The (211) surface of Ti6CN2 (P42/mnm) was studied in r2SCAN meta-GGA, where its work function equals 3.41 eV.